When P-4m2 Si3Ge with 7.5×10²⁰ Mn atoms/cm³ occupying 2.08% of the Si positions (ordered alloy, periodic array of neutral dopants, site beside 2 Si and 2 Ge, at the undoped r2SCAN lattice, site symmetry mm2, no spin-orbit coupling) is calculated with HSE06 on r2SCAN geometries (remark: not checked against measurements; another form is close in energy, and other methods may prefer it; its carriers are neither clearly free nor bound; the valence band edge is ill-defined), the mean energy of the minority-spin Mn d level in the conduction band (above the valence band edge) is 2.55 eV, the bottom of the minority-spin Mn d level in the conduction band (above the valence band edge) is 1.85 eV, the top of the minority-spin Mn d level in the conduction band (above the valence band edge) is 3.29 eV, the filling of the minority-spin Mn d level in the conduction band is 0.0 % and the share on Mn of the minority-spin Mn d level in the conduction band is 36 %.